DFT results

1. ZrTiSiGeTe2 (Pmm2): LDA (remark: doubtful: it includes the strain energy of another functional's geometry) energy of mixing from ZrTiGe2Te2 and ZrTiSi2Te2 in the P4mm structure 7.939 meV/atom